First-principles data

Te2Se (R3m)
functional: r²SCAN and r²SCAN+rVV10
n_o: 5.204
refractive index for light polarized along the c axis: 3.616

copper zinc gallium telluride (CuZn2GaTe4) (I-42m)
functional: r²SCAN and r²SCAN+rVV10
n_o: 3.077
refractive index for light polarized along the c axis: 3.047

barium strontium palladium oxide (BaSrPdO3) (Imm2)
functional: r²SCAN
refractive index for light polarized along the a axis: 2.109
index of refraction for b-polarized light: 2.521
refractive index for light polarized along the c axis: 2.317

silver zinc tin sulfide (Ag2ZnSnS4) (I-4)
functional: r²SCAN
n_o: 2.607
refractive index for light polarized along the c axis: 2.587

SrMg2BiSb (P3m1)
functional: r²SCAN and r²SCAN+rVV10
n_o: 3.048
refractive index for light polarized along the c axis: 3.047

potassium selenide (K2Se3) (Cmc21)
functional: r²SCAN
refractive index for light polarized along the a axis: 2.796
index of refraction for b-polarized light: 1.879
refractive index for light polarized along the c axis: 2.438

ScCu2YO2Se2 (P4mm)
functional: r²SCAN
n_o: 2.861
refractive index for light polarized along the c axis: 2.671

ordered AgTe0.5Se0.5S (Cc)
functional: r²SCAN
refractive index for light polarized at θ = 4° from z and φ = 180° from x: 2.984
refractive index for light polarized at θ = 86° from z and φ = 0° from x: 3.191
index of refraction for b-polarized light: 3.192

barium strontium titanium oxide (BaSrTiO4) (I4mm)
functional: r²SCAN
n_o: 2.175
refractive index for light polarized along the c axis: 2.125

ordered ZnGe0.5Si0.5N2 (P21)
functional: r²SCAN
refractive index for light polarized at θ = 66° from z and φ = 0° from x: 2.248
refractive index for light polarized at θ = 24° from z and φ = 180° from x: 2.262
index of refraction for b-polarized light: 2.274

silver cadmium aluminum telluride (AgCdAlTe3) (Cm)
functional: r²SCAN and r²SCAN+rVV10
index of refraction for b-polarized light: 2.757
refractive index for light polarized at θ = 65° from z and φ = 0° from x: 2.775
refractive index for light polarized along the c axis: 2.794

BaSrTi2N4 (P4mm)
functional: r²SCAN
n_o: 2.803
refractive index for light polarized along the c axis: 2.587